Compound & Case & Functional & Result \\
\hline
gaseous MoCpH(CO)2⁻ & doublet, anion of: dicarbonyl(cyclopentadienyl)hydridomolybdenum & ωB97X-D3(BJ) & Hirshfeld spin population on the Cp ligand 0.10; Hirshfeld spin population on the terminal H atom bonded to the central Mo 0.02; lowest net spin N$_α$ − N$_β$ on one CO ligand (Hirshfeld partitioning) 0.07; highest spin population of a single coordinated CO from Hirshfeld analysis 0.12 \\
gaseous MoCpCl(CO)3⁻ & doublet, anion of: tricarbonylchloro(cyclopentadienyl)molybdenum & ωB97X-D3(BJ) & Hirshfeld spin population on the Cp ligand 0.16; Hirshfeld spin population on the Cl atom 0.14; lowest net spin N$_α$ − N$_β$ on one CO ligand (Hirshfeld partitioning) 0.09; highest spin population of a single coordinated CO from Hirshfeld analysis 0.16 \\